Calculated properties

Ga2PAs [R-3m]
functional: PET-OMat-S+D3(BJ) (machine-learned potential)
formation enthalpy: -0.2 eV atom⁻¹

FeYC2 [No. 129]
functional: GGA-PBEsol
min. optical phonon freq. at Γ (imag. as negative): 111.6 1/cm

Co9B2Ge4 [I-42m], +4.5% uniaxial strain along [001], other dimensions held
functional: r²SCAN
density of states N(E) averaged over approximately EF ± 0.4 eV: 0.612 states/eV per atom
near-EF spin polarization: -38.98 %
largest atomic spin magnetic moment: 1.031 μB
E_strained − E_unstrained: 18.40 meV per atom
uniaxial stress (+ tensile, − compressive): 11.15 GPa

Co3FeB4 [No. 6], uniaxial ε_[010] = -2.25%, ε⊥ = 0
functional: GGA-PBEsol
net spin moment: 0.1 μB per atom